According to r2SCAN+rVV10, against HSE06's band edges, P on S's site in Al2SeS2 in I41md has an E_C − E_D of 2.93 eV, a dopant acceptor ionisation energy (E_a − E_v) of 1.47 eV and a deepest defect transition level, from the nearer of the VBM and CBM of 1.47 eV.
At the r2SCAN level, O3-sodium cobalt oxide shows a V/N of 9 A^3/atom.
At the a fit to the RPA's screening (on r2SCAN's bands) level, beta-GaAlO3 shows a range-separation parameter μ of 1.47 Å⁻¹.
According to r2SCAN, Be71Cd in No. 189 has a crystallographic density D_x of 2.13 g/cm^3, a cohesive energy E_c of 3.72 eV/atom and an electronic density of states at the Fermi level N(E_F) of 0.061 per eV per atom.